Simulation summary

With the RPA on the volume (on PBEsol's orbitals), we obtain for RaIn2Po4 (space group P4/nbm) a RPA equilibrium volume of 40.83 Å³/atom.
With r²SCAN, we obtain for Ir1 Os1 Si2 U1 (space group P4/nmm, tetragonal) a V/N of 17 Å³/atom.
With r2SCAN+U, we obtain for Co1 Mn1 O4 V1 (space group Imma, orthorhombic) an E_f of -2.0 eV atom⁻¹.
Calculations on Co2 Fe1 Ta1 (space group P4/mmm, tetragonal) with r²SCAN yield an E_f of -0.2 eV atom⁻¹.